Simulation summary

We ran r2SCAN shifted to the HSE06 gap on PaVO4 (Cmmm) and found that its calculated absorption onset energy minus bandgap is 0.44 eV, its direct optical absorption onset E_onset at 10 μm⁻¹ is 3.88 eV, its optical absorption coefficient for vertical transitions at a wavelength of 589 nm is 0.00 per μm and its photovoltaic efficiency limit of a 0.5 μm film from direct optical transitions is 5.6 %.

When monoclinic RbLuFeS3 (P21/m) is calculated with r2SCAN+rVV10 shifted to the HSE06 gap, the calculated absorption onset energy minus bandgap is 0.00 eV, the direct optical absorption onset E_onset at 10 μm⁻¹ is 1.91 eV, the optical absorption coefficient for vertical transitions at a wavelength of 589 nm is 1.4 per μm and the photovoltaic efficiency limit of a 0.5 μm film from direct optical transitions is 22.7 %.

We ran r2SCAN shifted to the HSE06 gap+SOC on tetragonal CeNI (P4/nmm) and found that its calculated absorption onset energy minus bandgap is 0.03 eV, its direct optical absorption onset E_onset at 10 μm⁻¹ is 2.32 eV, its optical absorption coefficient for vertical transitions at a wavelength of 589 nm is 3.1 per μm and its photovoltaic efficiency limit of a 0.5 μm film from direct optical transitions is 23.0 %.

When MgRhF6 (C2/m) is calculated with r2SCAN+rVV10 shifted to the HSE06 gap, the calculated absorption onset energy minus bandgap is 0.00 eV, the direct optical absorption onset E_onset at 10 μm⁻¹ is 2.20 eV, the optical absorption coefficient for vertical transitions at a wavelength of 589 nm is 0.00 per μm and the photovoltaic efficiency limit of a 0.5 μm film from direct optical transitions is 11.4 %.

When tetragonal Ba2AgSbO6 (I4/m) is calculated with r2SCAN shifted to the HSE06 gap, the calculated absorption onset energy minus bandgap is 0.18 eV, the direct optical absorption onset E_onset at 10 μm⁻¹ is 2.11 eV, the optical absorption coefficient for vertical transitions at a wavelength of 589 nm is 8.9 per μm and the photovoltaic efficiency limit of a 0.5 μm film from direct optical transitions is 19.4 %.

We ran r2SCAN shifted to the HSE06 gap on Ca4SbPO (I4mm) and found that its calculated absorption onset energy minus bandgap is 0.18 eV, its direct optical absorption onset E_onset at 10 μm⁻¹ is 2.76 eV, its optical absorption coefficient for vertical transitions at a wavelength of 589 nm is 3.4 per μm and its photovoltaic efficiency limit of a 0.5 μm film from direct optical transitions is 19.2 %.

When trigonal Li2SrNiH8 (P-3m1) is calculated with r2SCAN shifted to the HSE06 gap, the calculated absorption onset energy minus bandgap is 1.68 eV, the direct optical absorption onset E_onset at 10 μm⁻¹ is 4.01 eV, the optical absorption coefficient for vertical transitions at a wavelength of 589 nm is 0.00 per μm and the photovoltaic efficiency limit of a 0.5 μm film from direct optical transitions is 1.5 %.

When rhombohedral ordered Mg0.8Hg0.2S (R3m) is calculated with r2SCAN shifted to the HSE06 gap, the calculated absorption onset energy minus bandgap is 0.01 eV, the direct optical absorption onset E_onset at 10 μm⁻¹ is 4.23 eV, the optical absorption coefficient for vertical transitions at a wavelength of 589 nm is 0.00 per μm and the photovoltaic efficiency limit of a 0.5 μm film from direct optical transitions is 16.3 %.